Computed values

| Crystal | Symmetry | System | Method | Remark | Result |
|---|---|---|---|---|---|
| the reaction (Cp)* → CHCHCHCHCH* on Al-terminated Ni2Al3(10-11) | - | - | optB88-vdW//rev-vdW-DF2 | not checked against measurements | reaction energy relative to isolated adsorbed species, without coadsorbate interactions 0.13 eV |
| bare Ir(111) | - | ordered monolayer of the alcohol C10H5F17O (R-OH → RO* + ½ H2, R = 1H,1H,2H,2H-perfluorodecyl), 3.14 molecules per nm², 2 per cell | optB88-vdW on rev-vdW-DF2 geometries | not checked against measurements; a thicker slab probably binds a little more strongly | monolayer formation energy per molecule from the uncoated substrate and the vapor (negative values favorable) -1.13 eV |
| amorphous TiSi$_{2}$O$_{6}$ network | - | one CH4 molecule, at one cell's bottleneck, in a ring of 1 Ti, 7 Si and 8 O atoms, centred 1.74 Å from the nearest atom of the undisturbed glass, closest contact H to O 2.19 Å, at the transition state | r2SCAN+rVV10 | a learned potential made the glass | 13th highest harmonic normal-mode frequency of the gas species with the glass network fixed 330 1/cm; 14th highest harmonic normal-mode frequency of the gas species with the glass network fixed 240 1/cm |
| α-quartz GeO$_{2}$ | - | $\mathrm{Rh_{Ge}}$ | r2SCAN with HSE06 band edges | less sure for a partly filled d or f shell; a charge may not be stable; an unsure finite-size correction; the carriers may be the host's own; the host's gap may be too narrow | (3+/2+) defect level above the top of the valence band 0.02 eV; (3+/2+) defect level below the bottom of the conduction band 5.46 eV |
| intermetallic RuAl | Pm$\bar{3}$m | Sb randomly substituted for Al, 25.0 per 100 lattice sites, or 50% of the Al sites | r2SCAN on PBEsol geometries | - | approximate relative contribution of ruthenium to the PDOS at E$_{F}$ 80 %; approximate relative contribution of aluminum to the PDOS at E$_{F}$ 3 %; approximate relative contribution of antimony to the PDOS at E$_{F}$ 16 % |
| amorphous In-Zn oxide (In:Zn = 1:3) | - | O atom (bonded to 1 In and 3 Zn; 3.09 Å from the defect) at an O vacancy (charge +2; the missing O was bonded to 1 In and 3 Zn; nearest metals Zn at 2.3 Å, In at 2.3 Å, Zn at 2.6 Å, Zn at 2.7 Å and Zn at 2.7 Å) | LAK on r2SCAN geometries | such values missed their lab check; a learned potential made the glass | ¹⁷O C_Q 1.76 MHz |
| interstitial H in amorphous In-Ga-Zn-O with an In:Ga:Zn atomic ratio of 1:1:4 | - | 156-atom sample no. 2, Fermi level at the conduction band minimum, against ½H2 | r²SCAN | a learned potential made the glass; the activation energy is too high, to judge by measurements | combined formation (lowest) and long-range migration energy, E$_{f}$ + E$_{b}$, in the +1 charge state -0.18 eV |
| Si(001)-(2×1):H surface, apart from the reacting sites | - | reaction GaCl3(g) → GaCl2* + Cl* (dissociative adsorption) at the two atoms of one dimer (bare Si and bare Si), 2.36 nm² cell | rev-vdW-DF2//r2SCAN+rVV10 | not checked against measurements | E$_{ads}$ before reaction (negative = bound) -1.56 eV |
| CuAl | C2/m | interstitial H next to a vacancy of Cu, vacancy on the 4i Cu site whose nearest neighbor is Al at 2.38 Å, cell with β = 125° | RPBE | not checked against measurements | E$_{f}$ − E$_{f}$,min for H sites, Cu-rich limit bounded by zero native defect formation energy 0.22 eV; E$_{f}$ − E$_{f}$,min for H sites, Al-rich limit bounded by zero native defect formation energy 0.03 eV; ΔE$_{f}$ relative to the most stable H site (midpoint chemical potentials) 0.03 eV |
| bare amorphous Al2O3 | - | one impact of a neutral 35 eV Ar atom, incident along the normal, on a line that passes 0.79 Å from O 0.6 Å below the top and 0.88 Å from Al 1.2 Å below the top, slab at 0 K, at the moment of the greatest force on the projectile | r²SCAN | not checked against measurements; one trajectory, not a mean; a learned potential made the glass | potential energy relative to the slab at rest and the projectile at infinity 17.59 eV |
| amorphous In-Ga oxide (In:Ga = 1:2) | - | Ga atom (bonded to 5 O; 3.90 Å from the defect) at an O vacancy with two H 3.5 and 4.1 Å away (charge 0; as two H on metals; the missing O was bonded to 1 In and 2 Ga; the metals nearest to the vacant site are Ga at 2.0 Å, In at 2.0 Å, Ga at 2.3 Å, In at 3.0 Å and In at 3.5 Å) | HSE06 on r2SCAN geometries | such values missed their lab check; a learned potential made the glass | ⁷¹Ga NMR quadrupolar coupling parameter C_Q -18.0 MHz |
| cubic ZnSe | - | $\mathrm{Sc_{Zn}}$, in its lowest form at each charge | DD-r2SCAN | not checked against measurements | one third of the trace of the isotropic elastic dipole tensor, Tr(P)/3, in the +1 charge state with the Fermi energy at the valence-band edge (positive if the defect expands the lattice) 6.1 eV |
| a single Bi adatom on Ru(10-10) | - | - | transition-state theory on r2SCAN+rVV10 with PBEsol's prefactor | this method missed its lab check on barriers; the slab's magnetism may be an artefact | single-path hopping rate in the second most favourable direction at 25 °C 8.9e-08 s⁻¹; single-path hopping rate in the second most favourable direction at 100 °C 0.00064 s⁻¹; single-path hopping rate in the second most favourable direction at 250 °C 16 s⁻¹; single-path hopping rate in the second most favourable direction at 400 °C 4400 s⁻¹ |
| regular Si-O bond in the near-interface region of SiO$_{2}$ on the polar surfaces of Al$_{0.25}$Ga$_{0.75}$N | - | 1.6 Å into the amorphous SiO2 from interface 1, the metal face, (0001), of Al0.25Ga0.75N against SiO2, total charge 0, reaction: Si-O + H2O → Si-OH + H-O | r2SCAN+rVV10 + transition-state theory with a kT/h prefactor | one path at one site in one model; may include a change elsewhere in the stack; not checked against measurements | log10(k$_{f}$/s⁻¹) with zero-point energy correction at 125 °C -10.4; log10(k$_{f}$/s⁻¹) with zero-point energy correction at 400 °C -0.7; decadic logarithm of the ZPVE-corrected rate constant of the reverse reaction in s⁻¹ at 125 °C -25.8; decadic logarithm of the ZPVE-corrected rate constant of the reverse reaction in s⁻¹ at 400 °C -9.8 |
| CaTiO$_{3}$ in the perovskite structure with 3 Nd and 3 Al substituting for Ca and Ti, respectively, per 8 f.u. | - | one quasi-random cell, stress-free, space group P1, pseudocubic axes a ≤ b ≤ c | PBEsol on r2SCAN+rVV10 geometries | not checked against measurements | mean Z*$_{aa}$(Ti) 6.34 e; bb component of the Born effective charge tensor averaged over Ti sites 6.42 e; Born effective charge along c averaged over all Ti ions 5.71 e; mean Z*$_{aa}$(Al) 3.26 e; bb component of the Born effective charge tensor averaged over Al sites 3.24 e; Born effective charge along c averaged over all Al ions 3.80 e |
| Si$_{0.5}$Ge$_{0.5}$(100)-(2×1):H with one H per dimer atom | - | Cl atom (in Cl3Si; bonded to Si; one of 3 alike) of the adsorbed product of the step Si-H* + SiCl4 → Si-SiCl3* + HCl, coverage 0.82 per nm² | HSE06 ΔSCF on r2SCAN+rVV10 geometries | not checked against measurements; one random arrangement of the alloy; the product may have lower forms | Cl 2p3/2 binding energy minus that of Cl bonded to Si in gaseous SiCl$_{4}$ -2.33 eV |